First-principles data

Formula	Space group	System	Theory	Average nearest-neighbor outward relaxation at the defect site [Å]	Maximum atomic displacement in the host lattice [Å]
Pd$_{7}$In$_{3}$	C2/m, no. 12	Pd$_{In}^{×}$ (next to 12 Pd), 30-atom cell	r2SCAN	-0.011	0.025
La$_{4}$IrPdTe$_{2}$	P2/m, no. 10	V$_{La}^{×}$ (next to 1 Ir, 2 Pd and 3 Te), 32-atom cell	r2SCAN	-0.077	0.228
NiCuAl2	Cm	neutral Al vacancy (next to 9 Al and 3 Ni), 36-atom cell	r2SCAN	-0.040	0.092
Y$_{2}$Ni$_{3}$ZnGa$_{4}$	P$\bar{4}$m2, no. 115	Zn$_{Ni}^{×}$ (4-fold site), 30-atom cell	r2SCAN	0.107	0.109
ordered In$_{0.8}$Ga$_{0.2}$P$_{0.8}$As$_{0.2}$	I$\bar{4}$m2, no. 119	V$_{In}^{×}$ (next to 2 As and 2 P), 30-atom cell	r2SCAN	-0.761	2.436
YSc4AlN6	Pmm2	neutral Y vacancy, 48-atom cell	r2SCAN	0.063	0.117
SrCoNiP$_{2}$	I$\bar{4}$m2, no. 119	V$_{Ni}^{×}$, 25-atom cell	PBEsol	-0.231	0.236
Cd$_{4}$OF$_{6}$	P4$_{2}$/nmc, no. 137	V$_{F}^{×}$ (site 1 of 2), 44-atom cell	r2SCAN	0.128	0.216
Ti4MoRu3	P4/mmm	neutral Ru-on-Ti antisite (next to 4 Mo and 4 Ru), 32-atom cell	r2SCAN	-0.002	0.097
MoCo5PtAl	Amm2	neutral Co-on-Mo antisite, 32-atom cell	PBEsol	-0.035	0.052
Ta$_{3}$TiVC$_{5}$	I4mm, no. 107	Vac$_{C}^{×}$ (next to 5 Ta and 1 Ti), 50-atom cell	r2SCAN	0.081	0.203
Mg$_{6}$CuGaO$_{8}$	P4/mmm, no. 123	V$_{O}^{×}$ (next to 2 Cu and 4 Mg), 32-atom cell	r2SCAN	-0.174	0.818
Mg$_{12}$In$_{3}$Bi	P4/mmm, no. 123	Bi$_{Mg}^{×}$ (site 5 of 5), 32-atom cell	r2SCAN	0.061	0.198
Tl$_{2}$Sn$_{2}$S$_{3}$	C2/c, no. 15	V$_{S}^{×}$ (2-fold site), 28-atom cell	r2SCAN	-0.264	0.323
BaNi3Zn2	P6/mmm	neutral Ni-on-Zn antisite, 36-atom cell	r2SCAN	-0.032	0.064
Zr$_{8}$CN$_{7}$	P4/mmm, no. 123	V$_{N}^{×}$ (site 1 of 4), 32-atom cell	r2SCAN	0.029	0.051
Zn8SSe7	P3m1	neutral Zn vacancy (site 1 of 8), 48-atom cell	r2SCAN	-0.108	0.140
Mg$_{2}$Pt$_{3}$Pd$_{8}$	P$\bar{1}$, no. 2	V$_{Mg}^{×}$, 26-atom cell	r2SCAN	-0.035	0.092
Ti$_{3}$GaC	Pm$\bar{3}$m, no. 221	V$_{Ga}^{×}$, 40-atom cell	r2SCAN	0.058	0.058
TaPd$_{2}$Cu	I4/mmm, no. 139	V$_{Pd}^{×}$, 32-atom cell	r2SCAN	-0.041	0.056
ScZrPd$_{4}$Ga$_{2}$	P$\bar{6}$m2, no. 187	V$_{Zr}^{×}$, 32-atom cell	r2SCAN	0.010	0.116
ordered Mg$_{0.375}$Cd$_{0.625}$S	R3m, no. 160	Mg$_{Cd}^{×}$ (site 2 of 5), 48-atom cell	r2SCAN	-0.089	0.106
Ta4CoP	I422	neutral Ta-on-Co antisite, 24-atom cell	r2SCAN	0.081	0.115
TiHf$_{2}$NbC$_{4}$	R3m, no. 160	Hf$_{Nb}^{×}$, 32-atom cell	r2SCAN	0.026	0.028
Si$_{4}$CGe$_{3}$	P$\bar{4}$m2, no. 115	V$_{Si}^{×}$ (next to 4 Ge), 64-atom cell	r2SCAN	-0.331	0.442
MoPd12	Im-3	neutral Pd vacancy, 26-atom cell	r2SCAN	-0.043	0.121
ordered Cd$_{0.875}$Hg$_{0.125}$S	P3m1, no. 156	V$_{S}^{×}$ (site 8 of 8), 48-atom cell	r2SCAN	-0.383	1.196
Mn$_{6}$IrCo	P$\bar{6}$m2, no. 187	Co$_{Mn}^{×}$ (site 2 of 2), 24-atom cell	r2SCAN	-0.002	0.022
Sr3Sc2Cu2O5Se2	I4/mmm	neutral Sc vacancy, 28-atom cell	r2SCAN	0.092	0.525
MgHfPtPd	F$\bar{4}$3m, no. 216	Hf$_{Pt}^{×}$, 32-atom cell	r2SCAN	0.115	0.122
ZrTi3N2	Amm2	neutral N vacancy (next to 5 Ti and 1 Zr), 24-atom cell	r2SCAN	0.047	0.098
ZrRhAl$_{5}$	P4/mmm, no. 123	V$_{Rh}^{×}$, 28-atom cell	r2SCAN	-0.075	0.076